Calculated properties

Q: What does HSE06@PBE give for ordered Ge1.5Si1.5N4 [Cc]?
A: The theoretical band gap is 5.01 eV.